amorphous Ga2O3, O atom (bonded to 3 Ga; 3.15 Å from the defect) at an O vacancy holding two H (charge 0; as two H on metals; the missing O was bonded to 3 Ga; nearest metals Ga at 1.7 Å, Ga at 1.9 Å, Ga at 2.1 Å, Ga at 2.9 Å and Ga at 3.2 Å); r²SCAN (remark: such values missed their lab check; a learned potential made the glass); C_Q (e²qQ/h) of ¹⁷O: 6.33 MHz; quadrupolar asymmetry parameter ηQ: 0.23